Computed values

1. underdense amorphous InGaZnO4 of density 5.24 g/cm³, Zn atom (with a share of the trapped electrons; neighbours O at 1.95, 2.01 and 2.05 Å; nearest metal In at 2.64 Å; 5.38 Å from the defect) at interstitial H (charge -1; as a hydroxyl; nearest metals Ga at 2.5 Å, In at 2.8 Å, Zn at 3.1 Å, Ga at 3.2 Å and Zn at 5.4 Å): r²SCAN (remark: a learned potential made the glass; it may ionize in a larger cell; metals trap two of the electrons, and in HSE06 such forms are almost never as stable as charge +1; includes a lasting rearrangement of the glass) gain of s electrons in the atom's sphere (relative to the same atom without the defect) 0.06